Calculated properties

BeCdSe2 [P-4m2] was studied in r2SCAN+D4, where its static dielectric constant κ equals 9. Within DFT-HSE06, FrRb2Ag3As2 [R-3m] is found to have a calculated lowest direct band-gap energy E_dir of 1.967 eV.